| Formula | Symmetry | System | Theory | Cell volume per atom [Å³ per atom] |
|---|---|---|---|---|
| Mg2OS3Zr | Cm, No. 8 | - | r²SCAN | 21 |
| ZrTi2W | P4/mmm | - | EAM (force field) | 18 |
| Ga2GeN4Zn | I-42m, No. 121 | - | PBEsol | 11 |
| Cl4CsK3 | Cmmm, No. 65 | biaxially strained by +1.5% in the (010) plane | PET-OMAD-S (machine-learned potential) | 34 |
| LaLiSTe | R-3m, No. 166 | biaxially strained by +1.5% in the (10-10) plane | r²SCAN+SOC | 28 |
| AlAsIn2Sb2 | P3m1, No. 156 | biaxially strained by +1% in the (0001) plane | PBEsol | 31 |
| Mg2Ge2As3P | C2 | - | LDA | 23 |
| NbW | Fd-3m, No. 227 | -2% strain applied along the [001] axis | rSCAN | 17 |
| Ga4NAs3 | Amm2 | - | GFN1-xTB (tight binding) | 21 |
| AgAl6Co4Rh | I4/mmm, No. 139 | - | PBEsol | 12 |
| Ba2Bi2O2S3 | C2/m, No. 12 | biaxially strained by -1.5% in the (100) plane | optB88-vdW | 25 |
| CdCu2S2SnTe2 | Fmm2, No. 42 | - | PBEsol | 25 |